Q: What does PBEsol give for Sr2AgGa (No. 123)?
A: The single-crystal elastic constant C33 is 47.60 GPa, the single-crystal elastic constant C44 is 23.17 GPa, the Poisson's ratio (Voigt–Reuss–Hill average) is 0.255, the polycrystalline longitudinal sound velocity is 3.380 km s⁻¹, the isotropic aggregate V_S is 1.937 km s⁻¹ and the Θ_D (elastic) is 210.2 K.

Q: What does PBEsol give for Ba6PtNi (P-31c)?
A: The single-crystal elastic constant C33 is 32.01 GPa, the single-crystal elastic constant C44 is 8.95 GPa, the Poisson's ratio (Voigt–Reuss–Hill average) is 0.250, the polycrystalline longitudinal sound velocity is 2.349 km s⁻¹, the isotropic aggregate V_S is 1.356 km s⁻¹ and the Θ_D (elastic) is 125.8 K.

Task: estimate the PBEsol result for TaNb2As (I-4).
Answer: single-crystal elastic constant C33 330.7 GPa, single-crystal elastic constant C44 73.97 GPa, Poisson's ratio (Voigt–Reuss–Hill average) 0.332, polycrystalline longitudinal sound velocity 5.353 km s⁻¹, isotropic aggregate V_S 2.683 km s⁻¹ and Θ_D (elastic) 348.9 K

Q: What does PBEsol give for VW2Ge3Si3 (No. 107)?
A: The single-crystal elastic constant C33 is 432.3 GPa, the single-crystal elastic constant C44 is 186.9 GPa, the Poisson's ratio (Voigt–Reuss–Hill average) is 0.180, the polycrystalline longitudinal sound velocity is 6.521 km s⁻¹, the isotropic aggregate V_S is 4.075 km s⁻¹ and the Θ_D (elastic) is 556.2 K.

Q: What does HSE06 give for Zr8C5N3 (No. 166)?
A: The single-crystal elastic constant C33 is 497.5 GPa, the single-crystal elastic constant C44 is 192.8 GPa and the Poisson's ratio (Voigt–Reuss–Hill average) is 0.198.

Q: What does PBEsol give for Ti10Sn7 (No. 162)?
A: The single-crystal elastic constant C33 is 218.6 GPa, the single-crystal elastic constant C44 is 54.79 GPa, the Poisson's ratio (Voigt–Reuss–Hill average) is 0.286, the polycrystalline longitudinal sound velocity is 5.311 km s⁻¹, the isotropic aggregate V_S is 2.909 km s⁻¹ and the Θ_D (elastic) is 364.4 K.

Task: estimate the PBEsol result for BaRh2Zn (R-3m).
Answer: single-crystal elastic constant C33 114.0 GPa, single-crystal elastic constant C44 9.75 GPa and Poisson's ratio (Voigt–Reuss–Hill average) 0.333

Q: What does PBEsol give for dihafnium sulfide (No. 164)?
A: The single-crystal elastic constant C33 is 220.6 GPa, the single-crystal elastic constant C44 is 99.76 GPa, the Poisson's ratio (Voigt–Reuss–Hill average) is 0.312, the polycrystalline longitudinal sound velocity is 4.454 km s⁻¹, the isotropic aggregate V_S is 2.329 km s⁻¹ and the Θ_D (elastic) is 291.8 K.